DFT results

Formula & System & Theory & Remark & Log10 of the rate of crossing the barrier in s⁻¹ (from the gas at 1 Torr, per free site, 100 °C) & Log10 of the rate of crossing the barrier in s⁻¹ (from the gas at 1 Torr, per free site, 200 °C) & Log10 of the rate of crossing the barrier in s⁻¹ (from the gas at 1 Torr, per free site, 300 °C) & Log10 of the rate of crossing the barrier in s⁻¹ (from the gas at 1 Torr, per free site, 400 °C) & Log10 of the rate constant of crossing the barrier in s⁻¹ (from the adsorbed state, 100 °C) & Log10 of the rate constant of crossing the barrier in s⁻¹ (from the adsorbed state, 200 °C) \\
\hline
α-cristobalite SiO$_2$(101) terminated by 4.9 non-geminal single silanol groups per nm² & reaction O-Ni(iPr-amd)* + N2H4 → O-Ni(NHNH2)* + HiPr-amd (co-reactant's ligand exchange; following O-H* + Ni(iPr-amd)2 → O-Ni(iPr-amd)* + HiPr-amd; the grafted Ni is bonded to one O and one OH of the surface; iPr-amd = N,N'-diisopropylacetamidinato), 1.63 nm² cell & transition-state theory on HSE06-D3(BJ)//r2SCAN+rVV10 & r2SCAN+rVV10 missed its lab check on barriers; a higher saddle may lie on the way; a spin crossing wasn't calculated; the products lie above the transition state; the reference surface isn't in its lowest form; the reference surface relaxed to a lower form; the surface rearranged as it relaxed & 1.6 & 1.4 & 1.4 & 1.3 & 1.8 & 4.1 \\